DFT results

DFT-PBEsol predicts that AgBr$_2$K$_3$ in I4/mmm, #139 (remark: without LO-TO splitting) has a highest zone-center phonon of 116 cm⁻¹.
DFT-PBEsol predicts that La$_2$O$_2$Se in I4/mmm, #139 (+1% (001) biaxial strain) (remark: without LO-TO splitting) has a highest zone-center phonon of 438 cm⁻¹.